Formula; Space group; System; Method; Remark; Result
Sc₄Te₄Se; C2/m; (110) face, d_slab = 7.5 Å; SG4; doubtful: it includes the strain energy of another functional's geometry; γ_surf 1.0 J/m^2
C15b HfNi₅; -; -; DFT-r2SCAN; -; volume per atom 12 A^3/atom
YFeGe; I4/mmm; (100) face, d_slab = 4.0 Å; PBEsol+SOC; -; work function Φ 3.5 eV
Cu3Au-type TiPt₃; -; point defect Ru_Ti, 1 out of 8; DFT-PBEsol; doubtful; substitutional energy 4.1 eV